DFT results

Calculations on the acid–base equilibrium [Au(NH$_3$)$_2$(H$_2$O)$_2$]³⁺ ⇌ H⁺ + [Au(NH$_3$)$_2$(OH)(H$_2$O)]²⁺ in aqueous medium with PBE0-D3(BJ)/SMD//B3LYP-D4 with 12 explicit outer waters (remark: the same calculation in ωB97M-V/SMD missed its lab check; the method's mean absolute error on like measurements is 2.2 log units; a structure keeps a stray imaginary mode) yield an acid ionization constant (pK_a) at 25 °C of -2.8.
With PBE0-D3(BJ)//ωB97X-D3(BJ), we obtain for gaseous PtCl(CO)2 (name: dicarbonylchloroplatinum) (remark: not checked against measurements) a vertical ionization energy of 8.77 eV, an adiabatic ionisation potential (AIP) of 8.45 eV, a vertical EA of 2.24 eV, an adiabatic electron affinity EA_ad of 3.06 eV and an anion VDE of 3.83 eV.